Simulation summary

Calculations on Ge3SiS8 [C2] with DFT (r2SCAN) yield an optical dielectric constant calculated with r2SCAN of 4.80.